Simulation summary

evGW0@r2SCAN gives rhombohedral In2Mg3Se6 (R3) a calculated band gap of 2.6 eV.
HSE06 gives B1 indium nitride a calculated band gap of 0.9 eV. As measured, InN (phase not stated) has a band gap of 0.7 eV (typical value).
DD-RSH-CAM predicts that Sr2SSe (R3m) has a calculated band gap of 3.9 eV.
HSE06 predicts that tetragonal InN4Sc2Y (I4/mmm) (+2% uniaxial strain parallel to [110]) has a calculated band gap of 1.7 eV.
HSE06+D3(BJ) predicts that rhombohedral N9Sb (R-3) (pressure: 2 GPa) has a calculated band gap of 3.6 eV.
HSE06 predicts that tetragonal HfN2STi (I4mm) ((001) plane strained biaxially by -1%) has a calculated band gap of 1.8 eV.
PBEsol gives monoclinic BiCdClO2 (P21/m) a calculated band gap of 3.0 eV.
HSE06 gives tetragonal CoMo (P4/mmm) ((001) plane strained biaxially by +2%) a calculated band gap of 0.0 eV.
HSE06 gives rhombohedral magnesium cyanamide (R-3m) a calculated band gap of 5.1 eV.
HSE06 gives rhombohedral Ge9Si (R3m) a calculated band gap of 0.9 eV.
LAK predicts that tetragonal LaRu3Ta2 (P4/mmm) has a calculated band gap of 0.0 eV.
HSE06 gives tetragonal Al2RhTi (P4mm) (at the lattice parameters of TiAgAl2) a calculated band gap of 0.0 eV.
HSE06 predicts that tetragonal CdS2Zn (P-4m2) (pressure: 0.5 GPa) has a calculated band gap of 2.6 eV.
HSE06+D3 predicts that monoclinic Br2ClSi (C2/m) (pressure: 2 GPa) has a calculated band gap of 5.4 eV.
RS-DDH gives rhombohedral CsRbS (R-3m) a calculated band gap of 3.8 eV.
DD-RSH-CAM+SOC predicts that monoclinic As4CdHgSr4 (Cm) has a calculated band gap of 0.9 eV.
HSE06 predicts that monoclinic CGa3N3Sn (Pm) has a calculated band gap of 1.8 eV.
r2SCAN0 gives SnSi2 (P3m1) (+3.6% biaxial strain in the (0001) plane, other dimensions held) a calculated band gap of 1.1 eV.
AM05 predicts that cubic iron telluride (Fm-3m) (remark: not the ground state) has a calculated band gap of 0.0 eV.
vdW-DF3-opt2 gives GeSi5C2 (Amm2) (at 1.5 GPa) a calculated band gap of 0.0 eV.
optPBE-vdW gives monoclinic GaInRb2S4 (P2/m) a calculated band gap of 1.4 eV.
LDA gives monoclinic MoNb2O8 (Cm) a calculated band gap of 1.3 eV.
HSE06 gives orthorhombic GeSi4Sn3 (Pmm2) ((010) plane strained biaxially by +0.8%) (remark: doubtful) a calculated band gap of 0.2 eV.
rVV10 predicts that rhombohedral bismuth telluride (R-3m) (+3% uniaxial strain parallel to [11-20]) (remark: doubtful: the gap is so narrow that the bands may be crossed or inverted) has a calculated band gap of 0.1 eV. Experimentally, unstrained Bi2Te3 (R-3m) has a band gap of 0.14 eV (298 K, indirect).